DFT results

HSE06 hybrid DFT gives GdGe₃₉SbTe₈Se₃₁ (space group P1) a calculated band gap of 1.18 eV.
HSE06 hybrid DFT predicts that Zr4SnTa2O14 (space group C2/c) has a calculated band gap of 3.26 eV.
r2SCAN meta-GGA gives Ir9O (space group Cmcm) a calculated band gap of 0.00 eV.
r2SCANh gives Cu₆Ca₅NaP₅Te (space group Cm) a calculated band gap of 0.72 eV.
HSE06 hybrid DFT gives NaLu2AgO4 (space group P-3m1) a calculated band gap of 4.03 eV.
DFT (PBEsol) predicts that Pt₂PdBa (space group R-3m) has a calculated band gap of 0.00 eV.
HSE06 hybrid DFT gives AlMg₂BiO₆ (space group R3) a calculated band gap of 3.50 eV.
GW (G₀W₀@r2SCAN) gives Zn₂Bi₆Te₄Se₂S₅ (space group P-3m1) (start: r²SCAN) a calculated band gap of 1.17 eV.